DFT results

Q: What does PBE0-D3(BJ)//ωB97X-D3(BJ) give for the electron-attachment-induced cleavage of vapor-phase TaF3Cl into neutral TaF3 and the atomic chlorine anion (remark: not checked against measurements)?
A: The thermochemical threshold energy at 0 K is 0.72 eV.

Task: estimate the DFT (PBEsol) result for an ordered alloy formed by replacing 1 out of every 16 Si atoms with Te in Si (Fd-3m) (electrically neutral F-43m cell of Si15Te, shear loading along [11-2] on (111), fully relaxed apart from the imposed shear) (remark: the structure may change to another form before the highest stress; past the peak, where the crystal may have given way).
Answer: true shear stress (at 12.7% shear strain) 2.31 GPa

Q: What does detailed balance with unit sticking on optB88-vdW//rev-vdW-DF2 give for CH3CCC(CH3)O adsorbed on the Co/Si termination of CoSi2(110) (remark: the same calculation in rev-vdW-DF2 missed its lab check on binding energies)?
A: The log10 of the desorption rate constant in s⁻¹ (200 °C) is -12.3, the log10 of the desorption rate constant in s⁻¹ (300 °C) is -6.6 and the log10 of the desorption rate constant in s⁻¹ (400 °C) is -2.7.

Q: What does r2SCAN meta-GGA give for a freestanding [001]-oriented nanowire, 0.95 nm in diameter, of TiAl (P4/mmm) (indices of the four-atom cell, 18 atoms per repeat, as Al9Ti9, 300 K, current along the wire) (remark: not checked against measurements; magnetic here, unlike the bulk, perhaps spuriously; a lower magnetic state may have been missed)?
A: The ballistic conductance (Fermi level shifted by -0.2 eV) is 4.07 G₀, the ballistic conductance (Fermi level shifted by -0.1 eV) is 2.95 G₀, the ballistic conductance (Fermi level shifted by +0.1 eV) is 2.96 G₀ and the ballistic conductance (Fermi level shifted by +0.2 eV) is 4.61 G₀.

Task: estimate the r2SCAN meta-GGA result for a W–vacancy defect pair (W_Hf–V_Hf) in baddeleyite-type HfO2 (most stable geometry for each charge state) (remark: the supercell may bias an open shell's anisotropy; not checked against measurements).
Answer: slope of the formation energy with tensile biaxial strain in the (001) plane (charge -3, Fermi level at the valence band top) -139 meV/% and slope of the formation energy with tensile strain under uniaxial stress along [100] (charge -3, Fermi level at the valence band top) -141 meV/%

Task: estimate the ωB97M-V//r2SCAN+rVV10 result for HNEtMe adsorbed on bare monoclinic ZrO2(-111) (molecularly adsorbed at 0.75 per nm²).
Answer: adsorption energy (negative if bound) -1.67 eV

Q: What does ωB97X-D3(BJ) give for the gas-phase reaction MoOF4 + cyclo[OSiH2OSiH2OSiH2OSiH2] → MoO(OSiH2OSiH2OSiH2OSiH2F)F3 (second reactant: a molecular model of a siloxane ring of four Si; surface modeled: silica) (remark: the new group bends back onto the metal, which a surface may not allow)?
A: The Hirshfeld charge on the Mo in the product is 1.06 e and the Hirshfeld charge on the Si at the reaction site in the product is 0.47 e.

Task: estimate the r2SCAN+rVV10 result for a (001)-oriented ferroelectric KNbO3 film (P4mm) sandwiched between short-circuited VN(001) electrodes (17 cation planes thick, ending in KO, rock-salt VN strained to fit the film, abrupt single-domain model, polarity named as it started, at the interface that the polarization points toward) (remark: not checked against measurements; the film lost most of its polarization as it relaxed).
Answer: areal density of contacts from the film's O to the electrode's V 6.3 per nm², shortest length of contacts from the film's O to the electrode's V 1.69 Å, mean length of contacts from the film's O to the electrode's V 1.69 Å, areal density of contacts from the film's K to the electrode's V 31.7 per nm², shortest length of contacts from the film's K to the electrode's V 3.00 Å and mean length of contacts from the film's K to the electrode's V 3.45 Å